At the r2SCAN level, YZr5 (space group Cm, no. 8) shows a first-neighbor distance r(Zr–Zr) of 3.14 Å and a shortest Y–Zr distance of 3.20 Å.
At the r2SCAN level, RaSrZrSnO6 (space group F-43m, no. 216) shows a shortest Sn–O distance of 2.07 Å, a shortest Zr–O distance of 2.09 Å, a shortest Ra–O distance of 2.94 Å and a shortest Sr–O distance of 2.94 Å.
At the r2SCAN level, Pt9ZnGa2 (space group P4/mmm, no. 123) shows a shortest Pt–Ga distance of 2.75 Å, a first-neighbor distance r(Pt–Pt) of 2.76 Å and a shortest Pt–Zn distance of 2.76 Å.
According to r²SCAN+rVV10, C12H13BrO3 (space group P21) has a shortest H–O distance of 0.98 Å, a shortest C–H distance of 1.08 Å, a first-neighbor distance r(C–C) of 1.38 Å, a shortest C–O distance of 1.39 Å and a shortest C–Br distance of 1.91 Å.
According to r2SCAN, Sr3Zn9Ga2 (space group Immm, no. 71) has a shortest Zn–Ga distance of 2.60 Å, a first-neighbor distance r(Zn–Zn) of 2.63 Å and a shortest Sr–Zn distance of 3.16 Å.
According to r2SCAN, BaAgSi (space group P2_13, no. 198) has a shortest Ag–Si distance of 2.50 Å and a shortest Ba–Si distance of 3.37 Å.
According to r²SCAN+rVV10, C10H10Br6CuN2 (space group P-1, no. 2) has a shortest N–H distance of 1.03 Å, a shortest H–C distance of 1.08 Å, a first-neighbor distance r(C–C) of 1.38 Å, a shortest C–Br distance of 1.88 Å and a shortest Cu–Br distance of 2.37 Å.
According to r²SCAN+rVV10, Rb4KTl3Cl8 (space group R-3m, no. 166) has a shortest K–Cl distance of 3.16 Å, a shortest Tl–Cl distance of 3.20 Å and a shortest Rb–Cl distance of 3.24 Å.